CuPd5As [P4/mmm] by r2SCAN meta-GGA => e-ph resistivity at 300 K (I ∥ ab) 8.982 μΩ-cm, phonon-limited resistivity along the c axis at 300 K 8.029 μΩ-cm, electron-phonon coupling constant λ 0.203, electronic mean free path ℓ at 300 K 14.63 nm
MgTi2Rh3 [P4/mmm] by r2SCAN meta-GGA => e-ph resistivity at 300 K (I ∥ ab) 40.20 μΩ-cm, phonon-limited resistivity along the c axis at 300 K 141.8 μΩ-cm, electron-phonon coupling constant λ 0.764, electronic mean free path ℓ at 300 K 5.674 nm
Ni2SnSb [P-6m2], biaxially strained by -1.2% in the (0001) plane by DFT (PBEsol) => e-ph resistivity at 300 K (I ∥ ab) 7.026 μΩ-cm, phonon-limited resistivity along the c axis at 300 K 14.49 μΩ-cm, electron-phonon coupling constant λ 0.277, electronic mean free path ℓ at 300 K 12.57 nm
Zr2CAs [P63/mmc], keeping the Ti2CAs lattice by DFT (PBEsol) => e-ph resistivity at 300 K (I ∥ ab) 26.41 μΩ-cm, phonon-limited resistivity along the c axis at 300 K 10.27 μΩ-cm, electron-phonon coupling constant λ 0.402, electronic mean free path ℓ at 300 K 7.428 nm
MoNb4N5 [P-6m2] by r2SCAN meta-GGA => e-ph resistivity at 300 K (I ∥ ab) 43.83 μΩ-cm, phonon-limited resistivity along the c axis at 300 K 58.98 μΩ-cm, electron-phonon coupling constant λ 0.614, electronic mean free path ℓ at 300 K 8.802 nm
Mg7Sb [P-6m2] by DFT (PBEsol) => e-ph resistivity at 300 K (I ∥ ab) 30.97 μΩ-cm, phonon-limited resistivity along the c axis at 300 K 20.53 μΩ-cm, electron-phonon coupling constant λ 0.592, electronic mean free path ℓ at 300 K 7.206 nm
Cu2In [P4/nmm] by DFT (PBEsol) => e-ph resistivity at 300 K (I ∥ ab) 4.691 μΩ-cm, phonon-limited resistivity along the c axis at 300 K 5.196 μΩ-cm, electron-phonon coupling constant λ 0.354, electronic mean free path ℓ at 300 K 15.10 nm
SrPd2Ge2 [I4/mmm] by r2SCAN meta-GGA => e-ph resistivity at 300 K (I ∥ ab) 35.48 μΩ-cm, phonon-limited resistivity along the c axis at 300 K 25.59 μΩ-cm, electron-phonon coupling constant λ 0.770, electronic mean free path ℓ at 300 K 4.098 nm
CaPdAgZn [R3m] by r2SCAN meta-GGA => e-ph resistivity at 300 K (I ∥ ab) 7.280 μΩ-cm, phonon-limited resistivity along the c axis at 300 K 19.48 μΩ-cm, electron-phonon coupling constant λ 0.339, electronic mean free path ℓ at 300 K 12.75 nm